Calculated properties

antifluorite dipotassium selenide by PBE => theoretical E<sub>g</sub>^dir 2.198 eV
WRuO<sub>4</sub> (space group P-6m2) by LDA => N(E) within ~0.2 eV of E<sub>F</sub> 0.687 states/eV per atom, DOS spin polarization near E<sub>F</sub> 8.69 %, maximum spin magnetic moment on a single atom 0.333 Bohr magnetons
CoNiAl<sub>2</sub> (space group P2/m) by MACE-MPA-0 (machine-learned potential) => bulk elastic modulus 145 GPa
LiAg<sub>2</sub>Al (space group P4/mmm), (001) plane strained biaxially by +1.5%, remaining dimensions unchanged by PBE => theoretical VBM–CBM gap 0.00 eV